DFT results

DFT-LDA gives tetragonal (P42/nmc) ZrO2 co-doped with 6.25 at.% Gd and 6.25 at.% Ta (cation basis) (no applied stress, one SQS realization with cell contents Zr28Gd2Ta2O64) (remark: the same calculation in r2SCAN+rVV10 missed its lab check) a mean static relative permittivity at constant strain of 46.9, a minimum principal static dielectric constant (clamped, constant strain) of 26.3, an intermediate principal clamped static permittivity ε^S of 47.2 and a highest principal static relative permittivity at constant strain of 67.2. RPBE//r²SCAN+rVV10 gives the reaction 1/2 H2(g) → H(surface) on H/Ru(0001) with 5.3 H atoms nm⁻² adsorbed on the originally clean surface (surface area of 0.76 nm² per cell) (remark: r2SCAN+rVV10 missed its lab check) a coverage-averaged reaction energy, 0 → this coverage of -0.45 eV and an average ΔE of reaction over the coverage range from 4.0 per nm² to the present coverage of -0.42 eV. PW6B95-D3(BJ)//ωB97X-D3(BJ) predicts that the gas-phase oxidative addition RhCp(CO) + HI → RhHCpI(CO) (remark: the same calculation in ωB97M-V missed its lab check on transition metals' reaction enthalpies) has a ΔH of reaction at 298 K of -203.1 kJ/mol. HISS gives interstitial O in amorphous In-Ga-Zn oxide (In:Ga:Zn = 1:1:2) (at a site where it rests at charge 0 as a peroxide ion, with O bonded to Ga at 1.97 Å, Ga at 2.05 Å, and O bonded to Ga at 1.92 Å, Zn at 1.95 Å, Fermi level at the conduction band minimum, against ½O2) (remark: a learned potential made the glass; not checked against measurements, and a related check on crystals missed; one site in one model) a formation energy in charge state 0 of 0.65 eV. r²SCAN+rVV10 predicts that a 6-atom Rh nanocluster on the clean (10-10) face of wurtzite-type ZnO (unreacted with the surface) (remark: this method missed its lab check; rests on an intact structure that is metastable against reacting with the surface; the program warned about an electronic state; the flat form isn't level) has an energy of the heaped or upright form less the flat-lying form of -0.53 eV. HSE06 on r²SCAN geometries predicts that an O atom (bonded to 1 In, 1 Ga and 1 Zn; 2.64 Å from the defect) at an O vacancy holding one H (charge +1; as H on metal; the missing O was bonded to 1 In, 2 Ga and 1 Zn; nearest metals Ga at 1.9 Å, Zn at 2.1 Å, In at 2.3 Å, Ga at 2.5 Å and Ga at 2.9 Å) in am-InGaZnO4 (remark: such values missed their lab check; a learned potential made the glass) has an electric quadrupole coupling constant C_Q of the O-17 nucleus of 4.87 MHz. r²SCAN-D4/SMD//B3LYP-D4 gives the aqueous cleavage of the Si-O bond of Si(OH)2F-OSi(OH)3 (a cluster model of SiO2) by HF with acetic acid (3 further explicit waters, etchant at 1 mol/L, its parts already together, associative path) (remark: this method missed its lab check) a relative Gibbs energy of the pre-reactive complex (25 °C, separated reactants as zero) of -2.2 kJ/mol, a free energy of the Si–F bond-forming transition state TS1 relative to the isolated reactants at 25 °C of 17.9 kJ/mol, a G_rel of the 1st intermediate (adduct, T = 25 °C, referenced to separated reactants) of 6.0 kJ/mol, a Gibbs free energy of TS2 (2 H transfers) relative to the separated reactants at 25 °C of 22.3 kJ/mol, a ΔG of the second intermediate vs. separated reactants (adduct, 25 °C) of 24.7 kJ/mol and a free energy of the third transition state (Si-O bond breaking) with respect to the isolated reactants at 25 °C of 31.5 kJ/mol. r²SCAN+rVV10//rev-vdW-DF2 gives the (201) rhodium silicide surface [Pnma, orthorhombic] (outer planes as cut: RhSi/RhSi/Rh/Si at depths of 0.0/1.0/1.3/1.6 Å, axes: 5.6 × 3.1 × 6.4 Å) (remark: not checked against measurements) a work function φ of 4.77 eV. scalar-relativistic r²SCAN gives an isolated neutral Ne–Os atom pair (lowest-lying electronic state obtained) an E_HOMO at R = 2 Å of -4.64 eV, an E_HOMO at R = 2.2 Å of -4.67 eV, an E_HOMO at R = 2.4 Å of -4.74 eV, an E_HOMO at R = 2.6 Å of -4.81 eV, an E_HOMO at R = 2.8 Å of -4.88 eV and an E_HOMO at R = 3 Å of -4.93 eV. transition-state theory on r²SCAN+rVV10 gives the reaction Si-O + NH3 → Si-NH2 + H-O of one molecule with one Si-O bond in amorphous SiOₓ with x = 1.75 (modelled as Si40O70) (at one 1.63 Å bond picked for a low product, with the attacked Si bonded to 4 O, and the leaving O to 2 Si at an angle of 139° to the bond) (remark: not checked against measurements; the glass is a bond-switching model; may be several orders of magnitude too high; no tunnelling or back reaction) a log10 of the rate constant in s⁻¹ from the pre-reaction complex at 25 °C of -5.3 and a reaction rate per bond at 25 °C in equilibrium with a gas reservoir at 1 bar (log10 of the value in s⁻¹) of -6.0. B2GP-PLYP-D3(BJ)//ωB97X-D3(BJ) gives dissociative electron attachment to gas-phase ZrCl4(C2H4) yielding Cl⁻ and ZrCl3(C2H4) (remark: not checked against measurements) a thermochemical threshold at 0 K of 0.55 eV. detailed balance with unit sticking on optB88-vdW//rev-vdW-DF2 predicts that Co(Me-amd)2 adsorbed on Co(0001) (Me-amd: N,N'-dimethylacetamidinate) (remark: the same calculation in rev-vdW-DF2 missed its lab check on binding energies) has a log10 of the desorption rate constant in s⁻¹ at 200 °C of -10.9, a log10 of the desorption rate constant in s⁻¹ at 300 °C of -4.6 and a log10 of the desorption rate constant in s⁻¹ at 400 °C of -0.2. transition-state theory on ωB97M-V//r²SCAN+rVV10 predicts that the ligand transfer F* + TiCl4 → Cl* + TiFCl3, which hands Cl to a top Sn atom (originally bonded to 6 F) on (001) SnF4 surface (surface area of 1.65 nm² per cell) (remark: r2SCAN+rVV10 missed its lab check on barriers) has a log10(rate/s⁻¹) per free site, from the gas at 1 Torr and 150 °C of 0.7, a log10(rate/s⁻¹) per free site, from the gas at 1 Torr and 250 °C of 0.6, a log10(rate/s⁻¹) per free site, from the gas at 1 Torr and 350 °C of 0.6, a log10(k/s⁻¹) from the adsorbed state at 150 °C of 7.6, a log10(k/s⁻¹) from the adsorbed state at 250 °C of 8.4 and a log10(k/s⁻¹) from the adsorbed state at 350 °C of 8.9. HSE06 on r²SCAN+rVV10 geometries predicts that tetragonal (P42/nmc) Hf0.5Zr0.5O2 with Al on 3.12% of the cation sites and F on 1.56% of the anion sites (stress-free, one quasi-random Zr16Hf15AlO63F cell) (remark: not checked against measurements) has a calculated VBM–CBM gap (counting any defect levels) of 5.93 eV. TASK gives an O vacancy near the interface of m-HfO2(001) on a-SiO2 (a-SiO2 side, 4.8 Å from interface 1, site with 2 Si nearest neighbors) (remark: one site in one model; a metastable level in HSE06; the same calculation in HSE06 missed its lab check) a defect level (+2/+1) measured from the valence band edge of monoclinic HfO2 of 1.15 eV and a defect level (+1/0) measured from the valence band edge of monoclinic HfO2 of 0.77 eV. DD-RSH-CAM gives Al on Ga's site in wurtzite GaN [P63mc] a stable dopant charge state q (the only one) of 0.00 e. r2SCAN meta-GGA gives polar o-HfO2 with 6.25% of the cations replaced by Y and 1.56% of the O sites left vacant as compensation (one Hf30Y2O63 quasi-random supercell as a single-domain (111) film, equibiaxial strain of -2%, Voigt axes set with 1 on the long axis and 3 on the polarization vector counted from the fluorite structure) (remark: not checked against measurements) a C11 of 415 GPa, a C22 of 413 GPa, a C33 of 410 GPa, a C23 of 142 GPa, a C13 of 137 GPa and a C12 of 173 GPa. GGA-PBEsol gives RP-phase Sr5Ti4O13 ((001) film at -2% biaxial strain, space group Ccce, the ideal Ruddlesden-Popper cell's axes a ≤ b, single domain at 0 K and fixed strain) (remark: the same calculation in r2SCAN+rVV10 missed its lab check) a mean static dielectric constant ε0 of 98.4, an out-of-plane static dielectric constant of 79.3, a static dielectric constant along a of 108, a static dielectric constant along b of 108 and an εc(0) of 79.3. HSE06 on r²SCAN+rVV10 geometries gives wurtzite AlN co-doped with Mg (25% of cation sites) and Ta (12.5% of cation sites) ((0001) film, +2% biaxial strain, one Al30Mg12Ta6N48 SQS) (remark: this method missed its lab check) a calculated VBM–CBM gap (counting any defect levels) of 2.85 eV. PBE0-D3(BJ)//ωB97X-D3(BJ) predicts that CF3⁻ formation from Si(CF3)Cl2 by gas-phase DEA with loss of neutral SiCl2 (remark: not checked against measurements) has a thermochemical threshold at 0 K of 0.24 eV. r2SCAN meta-GGA predicts that trimolybdenum silicide [Pm-3n, cubic] (remark: not checked against measurements) has an area-normalized bulk ballistic conductance G_bal/A along [111] at 300 K of 0.781 ×10¹⁵ S/m². binary-encounter-Bethe (BEB) theory on Hartree-Fock orbitals with an ωB97M-V threshold gives gaseous AlH3(PH3) (name: trihydrido(phosphine)aluminium) (remark: not checked against measurements) a total EI cross section (100 eV) of 8.52 Å², a total EI cross section (200 eV) of 6.20 Å², a total EI cross section (500 eV) of 3.40 Å² and a total EI cross section (1000 eV) of 2.00 Å². r²SCAN+rVV10 predicts that the etch step (*Si)GeF3 + HF(g) → *SiH + GeF4(g) (HF breaking the last Ge-Si back bond; once the site has reacted with 2 HF) on Si0.5Ge0.5(100)(2×1) with one H per dimer atom (starting geometry around one Ge atom: Ge-F bonds of 1.72, 1.74 and 1.74 Å, Ge-Si bond of 2.39 Å, in a cell of 1.22 nm²) (remark: one random arrangement of the alloy) has a ZPVE correction to the activation barrier from the adsorbed state of -0.16 eV, a ZPE(TS) − ZPE(separated reactants) of -0.08 eV, a ΔZPE_ads (before reaction) of 0.08 eV and a ZPE(separated products) − ZPE(separated reactants) of 0.01 eV. r²SCAN-D4//ωB97X-D3(BJ) predicts that the gas-phase dissociative ionization e⁻ + GeEt2Cl2 → GeEtCl2 + C2H5⁺ + 2 e⁻ (remark: not checked against measurements) has a thermochemical threshold at 0 K of 11.18 eV.